Relaxed structures from a DFT study of interstitial Mo at the 90° Shockley partial in Si (Fd-3m)

They can include metastable forms and reference structures, such as a clean host or a free molecule. Learned potentials proposed many of the starting structures, and made any amorphous part.

The defect in the dipole's cell (MoSi576), relaxed in r2SCAN:
577
Lattice="18.8433 -18.9121 -0.0004 21.0148 18.9121 -0.0003 0 0 15.3992" pbc="T T T"
Si 16.446 -12.998 0.043
Si 23.08 -12.99 0.044
Si 18.663 -12.207 0.038
Si 25.252 -12.155 0.037
Si 11.925 -9.853 0.029
Si 7.476 -6.654 0.049
Si 9.707 -5.788 0.045
Si 30.703 5.817 0.022
Si 32.946 6.657 0.043
Si 26.25 9.063 0.001
Si 28.491 9.858 0.028
Si 15.178 12.152 0.032
Si 21.755 12.21 0.037
Si 17.348 12.991 0.038
Si 23.969 13.001 0.047
Si 21.001 -16.151 0.099
Si 16.538 -15.358 0.082
Si 9.698 -3.371 0.067
Si 31.848 -3.045 0.099
Si 5.069 -2.746 0.107
Si 35.34 2.737 0.098
Si 8.644 2.898 0.129
Si 30.692 3.409 0.055
Si 4.335 3.57 0.101
Si 17.253 15.343 0.09
Si 23.873 15.361 0.09
Si 19.426 16.157 0.096
Si 37.946 -0.398 0.18
Si 2.479 0.404 0.19
Si 35.685 0.388 0.242
Si 4.737 -0.391 0.259
Si 9.091 0.62 0.531
Si 31.343 -0.876 0.669
Si 11.36 0.627 1.423
Si 29.052 -0.515 1.622
Si 15.745 -0.398 1.692
Si 24.669 0.416 1.731
Si 26.377 -5.912 1.85
Si 26.452 -3.57 1.818
Si 13.152 -3.476 1.823
Si 19.908 -3.543 1.829
Si 28.659 -2.841 1.781
Si 15.453 -2.744 1.819
Si 22.147 -2.735 1.823
Si 22.41 -0.384 1.769
Si 18.008 0.389 1.757
Si 18.282 2.738 1.816
Si 24.955 2.765 1.839
Si 11.772 2.91 1.784
Si 20.516 3.547 1.831
Si 13.987 3.594 1.803
Si 14.049 5.933 1.843
Si 15.288 -9.849 1.927
Si 21.947 -9.842 1.918
Si 28.518 -9.796 1.867
Si 17.522 -9.061 1.916
Si 24.143 -9.032 1.909
Si 30.737 -6.785 1.865
Si 17.56 -6.696 1.875
Si 24.17 -6.686 1.871
Si 13.087 -5.857 1.878
Si 19.795 -5.903 1.868
Si 27.238 3.53 1.887
Si 20.627 5.906 1.868
Si 27.316 5.896 1.904
Si 16.258 6.693 1.865
Si 22.858 6.702 1.879
Si 9.682 6.8 1.861
Si 16.284 9.035 1.905
Si 22.896 9.065 1.917
Si 11.901 9.811 1.866
Si 18.478 9.847 1.916
Si 25.127 9.853 1.93
Si 17.684 -16.147 2.016
Si 19.883 -15.351 2.015
Si 13.074 -13.038 1.976
Si 19.781 -12.995 1.968
Si 15.305 -12.224 1.962
Si 21.98 -12.197 1.962
Si 10.813 -9.027 1.956
Si 10.828 -6.621 1.958
Si 32.932 -6.025 1.977
Si 6.32 -5.884 1.979
Si 6.248 -3.512 2.018
Si 35.003 -2.777 2.029
Si 8.469 -2.648 2.028
Si 31.928 2.618 1.999
Si 5.435 2.77 2.035
Si 34.158 3.495 2.005
Si 7.563 3.663 2.04
Si 7.504 5.994 1.968
Si 29.584 6.626 1.957
Si 29.608 9.034 1.952
Si 18.445 12.201 1.959
Si 25.107 12.223 1.966
Si 20.642 13 1.968
Si 20.54 15.356 2.014
Si 22.734 16.153 2.022
Si 32.893 -3.704 2.055
Si 1.409 -0.399 2.107
Si 39.013 0.406 2.101
Si 34.622 -0.432 2.186
Si 5.807 0.424 2.206
Si 8.086 -0.31 2.39
Si 32.321 0.263 2.4
Si 12.376 -0.305 3.419
Si 27.987 0.341 3.545
Si 25.719 -0.391 3.646
Si 14.67 0.403 3.593
Si 29.642 -3.73 3.731
Si 25.427 -2.739 3.736
Si 12.029 -2.647 3.74
Si 19.083 -0.404 3.691
Si 21.336 0.408 3.701
Si 14.993 2.747 3.72
Si 17.217 3.529 3.744
Si 10.768 3.758 3.735
Si 18.636 -9.845 3.846
Si 25.225 -9.822 3.838
Si 14.167 -9.052 3.847
Si 20.851 -9.05 3.838
Si 27.421 -9.046 3.794
Si 14.2 -6.671 3.807
Si 20.886 -6.692 3.799
Si 27.426 -6.725 3.778
Si 29.642 -6.039 3.774
Si 16.455 -5.905 3.795
Si 23.1 -5.886 3.791
Si 16.557 -3.542 3.751
Si 23.207 -3.53 3.754
Si 18.82 -2.755 3.751
Si 28.374 2.676 3.779
Si 21.596 2.76 3.757
Si 23.851 3.554 3.766
Si 17.323 5.884 3.783
Si 23.961 5.917 3.802
Si 10.775 6.063 3.774
Si 12.994 6.739 3.772
Si 19.535 6.694 3.797
Si 26.209 6.701 3.828
Si 12.999 9.059 3.793
Si 19.572 9.052 3.835
Si 15.204 9.811 3.839
Si 21.785 9.85 3.846
Si 21.003 -16.151 3.948
Si 16.544 -15.354 3.933
Si 16.449 -12.994 3.893
Si 23.08 -12.99 3.893
Si 18.665 -12.205 3.887
Si 25.252 -12.156 3.887
Si 11.928 -9.853 3.879
Si 7.477 -6.653 3.898
Si 9.708 -5.786 3.895
Si 9.699 -3.37 3.917
Si 35.346 2.745 3.947
Si 30.712 3.367 3.897
Si 4.336 3.569 3.95
Si 30.713 5.787 3.886
Si 32.943 6.658 3.896
Si 26.248 9.075 3.857
Si 28.492 9.86 3.878
Si 15.183 12.139 3.892
Si 21.758 12.21 3.886
Si 17.348 12.992 3.891
Si 23.971 13.002 3.896
Si 17.255 15.345 3.946
Si 23.876 15.361 3.938
Si 19.428 16.156 3.947
Si 31.779 -2.894 3.96
Si 5.071 -2.745 3.954
Si 37.945 -0.4 4.031
Si 2.487 0.405 4.035
Si 8.642 2.898 3.978
Si 4.742 -0.39 4.106
Si 35.682 0.388 4.09
Si 31.318 -0.62 4.384
Si 9.088 0.62 4.381
Si 29.06 -0.607 5.347
Si 11.358 0.627 5.272
Si 15.747 -0.398 5.544
Si 28.653 -2.896 5.649
Si 22.404 -0.384 5.627
Si 18.012 0.388 5.612
Si 24.657 0.413 5.585
Si 11.77 2.909 5.634
Si 28.518 -9.795 5.717
Si 30.736 -6.78 5.711
Si 17.562 -6.693 5.726
Si 24.167 -6.691 5.721
Si 13.088 -5.856 5.728
Si 19.795 -5.902 5.72
Si 26.373 -5.92 5.7
Si 26.438 -3.582 5.668
Si 13.153 -3.475 5.673
Si 19.906 -3.543 5.683
Si 15.455 -2.744 5.671
Si 22.142 -2.735 5.677
Si 18.28 2.737 5.669
Si 24.959 2.758 5.682
Si 20.512 3.547 5.685
Si 27.255 3.502 5.7
Si 13.984 3.595 5.653
Si 14.047 5.934 5.694
Si 20.625 5.907 5.719
Si 27.327 5.878 5.74
Si 16.259 6.685 5.714
Si 22.855 6.704 5.731
Si 9.682 6.8 5.711
Si 11.901 9.814 5.715
Si 13.088 -13.022 5.825
Si 19.783 -12.993 5.818
Si 15.315 -12.212 5.813
Si 21.981 -12.197 5.812
Si 15.293 -9.841 5.777
Si 21.946 -9.843 5.768
Si 17.526 -9.056 5.767
Si 10.814 -9.025 5.805
Si 24.142 -9.035 5.759
Si 10.829 -6.62 5.808
Si 32.922 -5.994 5.807
Si 6.319 -5.881 5.828
Si 7.503 5.994 5.818
Si 29.59 6.63 5.799
Si 16.289 9.023 5.753
Si 29.608 9.036 5.802
Si 22.895 9.067 5.768
Si 18.479 9.845 5.764
Si 25.123 9.861 5.784
Si 18.45 12.199 5.806
Si 25.105 12.228 5.818
Si 20.645 12.999 5.816
Si 17.69 -16.144 5.866
Si 19.887 -15.349 5.864
Si 32.864 -3.662 5.867
Si 6.248 -3.51 5.867
Si 34.993 -2.766 5.875
Si 8.469 -2.647 5.878
Si 39.031 0.41 5.939
Si 31.952 2.65 5.853
Si 5.432 2.77 5.887
Si 34.174 3.517 5.86
Si 7.561 3.662 5.891
Si 20.547 15.355 5.86
Si 22.74 16.153 5.87
Si 1.42 -0.399 5.95
Si 34.625 -0.419 6.043
Si 5.804 0.424 6.058
Si 8.085 -0.31 6.241
Si 32.341 0.312 6.214
Si 12.373 -0.306 7.268
Si 28.057 0.319 7.34
Si 14.667 0.403 7.442
Si 19.089 -0.403 7.548
Si 25.762 -0.389 7.472
Si 27.421 -9.046 7.645
Si 20.89 -6.689 7.65
Si 27.427 -6.725 7.63
Si 29.646 -6.048 7.63
Si 16.457 -5.903 7.647
Si 23.104 -5.883 7.642
Si 29.655 -3.744 7.598
Si 16.559 -3.54 7.603
Si 23.213 -3.526 7.605
Si 18.823 -2.754 7.606
Si 25.435 -2.733 7.587
Si 12.028 -2.648 7.59
Si 21.345 0.407 7.562
Si 14.99 2.747 7.57
Si 28.388 2.667 7.605
Si 21.602 2.759 7.605
Si 17.213 3.53 7.595
Si 23.859 3.553 7.611
Si 10.768 3.759 7.585
Si 17.322 5.884 7.635
Si 10.775 6.064 7.624
Si 12.992 6.745 7.624
Si 19.534 6.695 7.647
Si 12.996 9.067 7.645
Si 16.455 -12.989 7.744
Si 23.079 -12.99 7.745
Si 18.67 -12.201 7.738
Si 25.252 -12.156 7.738
Si 11.93 -9.848 7.728
Si 18.639 -9.841 7.697
Si 25.224 -9.822 7.689
Si 14.17 -9.049 7.698
Si 20.854 -9.047 7.689
Si 14.201 -6.668 7.658
Si 7.475 -6.649 7.746
Si 9.707 -5.786 7.744
Si 30.721 3.388 7.736
Si 30.714 5.803 7.732
Si 23.963 5.915 7.65
Si 26.214 6.692 7.665
Si 32.947 6.665 7.744
Si 19.571 9.053 7.686
Si 26.25 9.069 7.701
Si 15.204 9.812 7.675
Si 21.784 9.852 7.697
Si 28.49 9.866 7.723
Si 15.184 12.139 7.713
Si 21.757 12.212 7.737
Si 17.35 12.991 7.734
Si 23.969 13.005 7.748
Si 20.998 -16.151 7.801
Si 16.554 -15.348 7.785
Si 9.698 -3.37 7.766
Si 31.79 -2.901 7.803
Si 5.071 -2.745 7.806
Si 35.36 2.755 7.796
Si 8.642 2.899 7.829
Si 4.332 3.569 7.802
Si 17.261 15.343 7.781
Si 23.875 15.363 7.79
Si 19.433 16.157 7.788
Si 37.974 -0.396 7.867
Si 2.479 0.404 7.889
Si 35.732 0.404 7.917
Si 4.738 -0.39 7.958
Si 31.334 -0.622 8.174
Si 9.088 0.621 8.232
Si 11.358 0.627 9.122
Si 29.095 -0.588 9.197
Si 15.742 -0.398 9.393
Si 24.719 0.406 9.438
Si 26.454 -3.57 9.52
Si 13.151 -3.475 9.523
Si 19.916 -3.54 9.535
Si 28.67 -2.876 9.503
Si 15.452 -2.744 9.52
Si 22.156 -2.732 9.531
Si 22.445 -0.384 9.477
Si 18.004 0.39 9.46
Si 18.278 2.738 9.516
Si 24.968 2.757 9.525
Si 11.771 2.91 9.484
Si 20.51 3.549 9.529
Si 27.26 3.5 9.53
Si 13.985 3.596 9.503
Si 14.048 5.935 9.542
Si 15.296 -9.838 9.627
Si 21.948 -9.841 9.619
Si 28.519 -9.793 9.568
Si 17.528 -9.054 9.617
Si 24.145 -9.031 9.61
Si 30.735 -6.77 9.574
Si 17.566 -6.691 9.577
Si 24.173 -6.685 9.571
Si 32.937 -6.026 9.638
Si 13.087 -5.855 9.578
Si 19.801 -5.899 9.571
Si 26.379 -5.911 9.552
Si 20.625 5.908 9.568
Si 27.329 5.877 9.579
Si 29.585 6.648 9.638
Si 16.257 6.692 9.563
Si 22.856 6.705 9.577
Si 9.682 6.802 9.562
Si 16.285 9.033 9.599
Si 29.605 9.047 9.647
Si 22.895 9.067 9.617
Si 11.899 9.822 9.572
Si 18.478 9.848 9.614
Si 25.126 9.855 9.63
Si 17.681 -16.145 9.724
Si 19.881 -15.35 9.72
Si 13.091 -13.016 9.673
Si 19.782 -12.994 9.67
Si 15.317 -12.209 9.663
Si 21.981 -12.196 9.664
Si 10.813 -9.024 9.654
Si 10.829 -6.62 9.658
Si 6.319 -5.883 9.679
Si 32.903 -3.71 9.676
Si 6.247 -3.511 9.719
Si 35.01 -2.772 9.709
Si 8.468 -2.647 9.728
Si 31.959 2.663 9.679
Si 5.433 2.771 9.737
Si 34.177 3.524 9.707
Si 7.562 3.663 9.741
Si 7.504 5.996 9.669
Si 18.446 12.202 9.656
Si 25.106 12.224 9.667
Si 20.642 13.002 9.666
Si 20.541 15.358 9.71
Si 22.735 16.155 9.722
Si 1.411 -0.398 9.809
Si 34.68 -0.419 9.848
Si 39.017 0.409 9.801
Si 32.432 0.33 9.939
Si 5.804 0.424 9.908
Si 8.085 -0.31 10.091
Si 12.373 -0.305 11.118
Si 25.832 -0.383 11.339
Si 28.157 0.331 11.254
Si 14.666 0.404 11.292
Si 25.463 -2.722 11.446
Si 12.027 -2.647 11.44
Si 19.086 -0.404 11.388
Si 21.341 0.407 11.393
Si 14.992 2.748 11.419
Si 28.383 2.684 11.439
Si 21.596 2.759 11.447
Si 17.216 3.533 11.445
Si 23.851 3.553 11.446
Si 10.768 3.758 11.435
Si 18.639 -9.843 11.548
Si 25.228 -9.817 11.54
Si 14.168 -9.05 11.547
Si 20.855 -9.046 11.539
Si 27.424 -9.039 11.496
Si 14.2 -6.669 11.507
Si 20.895 -6.687 11.5
Si 27.433 -6.717 11.481
Si 29.641 -6.008 11.49
Si 16.455 -5.904 11.496
Si 23.112 -5.877 11.493
Si 29.662 -3.692 11.471
Si 16.556 -3.541 11.451
Si 23.233 -3.52 11.459
Si 18.818 -2.754 11.451
Si 30.697 3.416 11.541
Si 17.321 5.889 11.485
Si 23.962 5.915 11.496
Si 10.775 6.063 11.474
Si 12.993 6.741 11.473
Si 19.535 6.696 11.497
Si 26.214 6.686 11.508
Si 12.998 9.062 11.494
Si 19.571 9.054 11.535
Si 26.25 9.065 11.549
Si 15.204 9.814 11.529
Si 21.784 9.852 11.546
Si 16.53 -15.357 11.643
Si 16.448 -12.996 11.595
Si 23.081 -12.988 11.595
Si 18.665 -12.204 11.589
Si 25.253 -12.152 11.588
Si 11.93 -9.85 11.578
Si 7.475 -6.652 11.598
Si 9.707 -5.787 11.595
Si 9.697 -3.371 11.617
Si 31.844 -2.961 11.595
Si 30.71 5.818 11.561
Si 32.945 6.663 11.592
Si 28.49 9.862 11.575
Si 15.182 12.142 11.568
Si 21.755 12.211 11.586
Si 17.348 12.993 11.586
Si 23.969 13.002 11.597
Si 17.256 15.347 11.634
Si 23.873 15.361 11.64
Si 19.428 16.16 11.643
Si 21.003 -16.15 11.651
Si 5.069 -2.746 11.656
Si 37.945 -0.395 11.732
Si 2.482 0.405 11.74
Si 35.325 2.744 11.66
Si 8.642 2.898 11.678
Si 4.336 3.571 11.651
Si 31.481 -0.683 11.82
Si 4.739 -0.391 11.809
Si 35.683 0.391 11.789
Si 9.088 0.62 12.082
Si 11.358 0.627 12.973
Si 29.432 -0.4 13.093
Si 15.745 -0.398 13.241
Si 24.68 0.412 13.244
Si 22.417 -0.385 13.313
Si 18.009 0.39 13.306
Si 11.771 2.909 13.333
Si 28.519 -9.795 13.417
Si 30.734 -6.777 13.414
Si 17.559 -6.698 13.425
Si 24.195 -6.663 13.421
Si 13.086 -5.857 13.427
Si 19.794 -5.904 13.418
Si 26.408 -5.872 13.401
Si 13.151 -3.475 13.373
Si 19.907 -3.545 13.379
Si 26.537 -3.518 13.367
Si 15.452 -2.744 13.369
Si 22.144 -2.735 13.37
Si 28.749 -2.706 13.376
Si 18.282 2.739 13.366
Si 24.946 2.76 13.364
Si 20.517 3.548 13.38
Si 27.231 3.492 13.362
Si 13.986 3.595 13.352
Si 14.049 5.933 13.392
Si 20.627 5.907 13.417
Si 27.318 5.87 13.43
Si 16.257 6.694 13.415
Si 22.858 6.702 13.427
Si 9.683 6.8 13.411
Si 11.9 9.817 13.417
Si 13.066 -13.051 13.524
Si 19.785 -12.99 13.519
Si 15.299 -12.231 13.512
Si 21.984 -12.19 13.513
Si 15.285 -9.854 13.476
Si 21.956 -9.832 13.468
Si 17.519 -9.064 13.466
Si 10.811 -9.028 13.503
Si 24.155 -9.015 13.459
Si 10.828 -6.622 13.507
Si 32.932 -6.021 13.499
Si 6.319 -5.884 13.529
Si 32.904 -3.699 13.524
Si 31.858 2.605 13.45
Si 7.504 5.994 13.518
Si 29.578 6.629 13.48
Si 16.284 9.036 13.453
Si 29.604 9.036 13.5
Si 22.896 9.065 13.467
Si 18.478 9.848 13.464
Si 25.126 9.853 13.479
Si 18.445 12.201 13.506
Si 25.106 12.222 13.516
Si 20.641 13.001 13.517
Si 17.687 -16.145 13.568
Si 19.885 -15.347 13.566
Si 6.247 -3.512 13.569
Si 35.009 -2.765 13.57
Si 8.468 -2.648 13.578
Si 5.434 2.77 13.586
Si 34.111 3.474 13.581
Si 7.563 3.662 13.591
Si 20.539 15.357 13.562
Si 22.734 16.153 13.572
Si 1.41 -0.399 13.657
Si 34.61 -0.42 13.745
Si 32.317 0.267 13.725
Si 39.016 0.408 13.65
Si 5.804 0.423 13.758
Si 8.085 -0.31 13.941
Si 12.374 -0.306 14.967
Si 14.669 0.403 15.141
Mo 30.282 0.958 15.091
Si 19.086 -0.403 15.238
Si 25.694 -0.42 15.165
Si 21.341 0.408 15.244
Si 27.906 0.39 15.201
Si 27.421 -9.045 15.344
Si 20.887 -6.694 15.347
Si 27.428 -6.724 15.328
Si 29.64 -6.039 15.331
Si 16.454 -5.906 15.345
Si 23.102 -5.888 15.338
Si 29.657 -3.729 15.288
Si 16.556 -3.542 15.3
Si 23.207 -3.535 15.297
Si 18.819 -2.755 15.3
Si 25.436 -2.764 15.275
Si 12.028 -2.648 15.289
Si 14.993 2.747 15.269
Si 28.276 2.745 15.335
Si 21.604 2.76 15.302
Si 17.217 3.532 15.294
Si 23.863 3.552 15.307
Si 10.77 3.758 15.284
Si 17.322 5.888 15.334
Si 23.963 5.915 15.348
Si 10.776 6.063 15.323
Si 12.995 6.741 15.322
Si 19.535 6.696 15.346
Si 12.999 9.062 15.342
Si 18.635 -9.847 15.396
Si 25.226 -9.82 15.388
Si 14.165 -9.055 15.396
Si 20.851 -9.051 15.387
Si 14.199 -6.672 15.356
Si 26.216 6.684 15.365
Si 19.571 9.054 15.385
Si 15.202 9.821 15.384
Si 21.785 9.851 15.396
